{"compound": "NaYSi2", "space_group": "Amm2", "method": "r2SCAN meta-GGA", "mass density [g cm⁻³]": 3.17, "energy relative to competing phases [meV per atom]": 61, "E_coh per atom [eV per atom]": 4.07, "N(EF) [per eV per atom]": 0.17}
{"compound": "AgBiTe2", "space_group": "R-3m", "method": "r2SCAN+rVV10", "mass density [g cm⁻³]": 8.18, "energy relative to competing phases [meV per atom]": 13, "E_coh per atom [eV per atom]": 2.87, "N(EF) [per eV per atom]": 0.04, "measured": "AgBiTe2 (room-temperature phase, hexagonal): density = 8.3 g/cm³ (298 K, not thermodynamically stable, X-ray)"}